Simulation summary

gas-phase dissociative ionization e⁻ + GaMeI2 → GaI2 + CH3⁺ + 2 e⁻; ωB97M-V//ωB97X-D3(BJ) (remark: not checked against measurements); 0 K thermochemical threshold energy 12.71 eV
gas-phase dissociative electron attachment e⁻ + Ru(acac)2(CO) → Ru(acac)(CO)⁻ + acac, acac: acetylacetonato; ωB97M-V//ωB97X-D3(BJ) (remark: not checked against measurements; a ground state's spin is unsure); 0 K thermochemical threshold energy 2.60 eV
F atom elimination from IrF3 upon gas-phase electron capture to leave the IrF2⁻ anion; r2SCAN-D4//ωB97X-D3(BJ) (remark: not checked against measurements); 0 K thermochemical threshold energy 0.83 eV
gas-phase dissociative ionization e⁻ + NEtMe → NEt + CH3⁺ + 2 e⁻, parent molecule: ethylmethylaminyl radical; ωB97M-V//ωB97X-D3(BJ) (remark: not checked against measurements); 0 K thermochemical threshold energy 12.88 eV